First-principles data

According to DFT-PBEsol, Ac2SeSBr2 (P-4m2, No. 115) has a wavenumber of the lowest-lying optical phonon at the Brillouin zone centre (negative if imaginary) of 54.06 cm-1, an average electronic part of the relative permittivity of 5.215, a directionally averaged long-wavelength refractive index of 2.284 and an extraordinary minus ordinary refractive index of -0.112.

At the DFT (r2SCAN) level, ScCo2Hf (Fm-3m, No. 225) shows a V/N of 15.6 A^3/atom.

According to DFT (LDA), CaScS2 (P4/mmm, No. 123) has a mean density of states in a window of roughly ±0.2 eV centred on EF of 0.368 states/eV per atom and a mean carrier speed at the Fermi energy of 6.052 10⁵ m/s.

According to DFT (LDA), Cu3C (P6_322, No. 182) has a V/N of 10.4 A^3/atom.

According to DFT-PBEsol, Ba4Pt (P2/m, No. 10) has a V/N of 50.5 A^3/atom.

According to DFT (r2SCAN), Ti2TaSn (P4/mmm) has an in-plane ρ0 × λ (⊥ c) of 14.55 10⁻¹⁶ Ω m² and a bulk resistivity × MFP, c direction of 12.76 10⁻¹⁶ Ω m².

According to r2SCAN+rVV10, Ni2Ag3 (R-3m, No. 166) (on the lattice of Pt2Ag3) has a magnetic moment per atom of 0.34 Bohr magnetons per atom.

According to rev-vdW-DF2, TiZrCGe (P-6m2, No. 187) has a formation energy of -0.86 eV/atom.